crystal	symmetry	case	functional	calculated E_gap [eV]
Al3InAsSb3	P3m1	lattice fixed to that of GaAl3AsSb3	HSE12s	1.12